[SevenNet-0 (machine-learned potential)] FeCoPdPtB4 [P1], superlattice with 2/2 periodicity (remark: doubtful: it relaxed to a cell whose proportions differ from the given one's by over 8%): enthalpy of formation = -0.3 eV/atom
[PET-OMat-S+D3(BJ) (machine-learned potential)] WSeTe, freestanding sheet, double layer, interlayer rotation 180°, Te at the Se top site: binding energy per unit area between the two layers = 0.392 J/m^2
[r2SCAN] MgCdGe2As4 [I-4], superlattice with 1/1 periodicity: atomic volume = 25 Å3/atom
[PBEsol] NbMoCr2Al2C2 [P3m1], superlattice with 2/2 periodicity (remark: doubtful: differences from other cells or methods may come from unequal k-meshes, smearings or other settings): DOS within ~0.4 eV of EF = 0.665 states/eV per atom
[RPBE] hexagonal close-packed Nb: DOS within ~0.4 eV of EF = 1.371 states/eV per atom
[LDA] MoSe2, sheet: enthalpy of formation = -0.7 eV/atom
[HSE06+D3(BJ)] InGaSSe, freestanding sheet, bilayer, 0° twist, Se atop S (remark: doubtful): electron affinity = 4.5 eV
[PET-MAD-S 1.6 (machine-learned potential)] ordered Ga0.5Al0.5Sb [Cm]: Hill-averaged shear modulus GH = 26.86 GPa, modulus of elasticity (Hill average) = 68.33 GPa, Γ-point frequency of the computational cell's topmost phonon branch = 314.8 1/cm, νH = 0.272, theoretical Vickers hardness (Hv, empirical model) = 4.055 GPa, polycrystalline P-wave velocity = 4.213 km s⁻¹ [measured: Ga0.5Al0.5Sb (alloy, F-43m): Knoop hardness 335 kgf/mm² (polycrystal)]
[PBEsol] ZrSi2CGe2 [Imm2]: atomic volume = 18 Å3/atom
[PBE+D3(BJ)] CsNaTe [P4/nmm]: enthalpy of formation = -1.0 eV/atom
[PBEsol] RhNiCu [P3m1]: atomic volume = 12 Å3/atom
[PBE] Y2Al2SiGe [Amm2], superlattice with 1/1 periodicity: enthalpy of formation = -0.7 eV/atom
[SCAN] TaPbS2 [P6_3/mmc] (remark: doubtful): DOS within ~0.4 eV of EF = 0.329 states/eV per atom
[PBE] CoNiAl2 [P4/mmm] (remark: doubtful: it includes the strain energy of another functional's geometry): enthalpy of formation = -0.6 eV/atom
[PBEsol] TaNbS2F4 [P4/mmm], superlattice with 2/2 periodicity: DOS within ~0.4 eV of EF = 0.441 states/eV per atom
[PBEsol] ordered Si0.5Ge0.5O2 [F-43m]: average electron effective mass = 0.49 mₑ